Simulation summary

With r2SCAN, we obtain for LaSi$_2$ on In$_2$AsP (110) an interface energy of -0.30 J/m².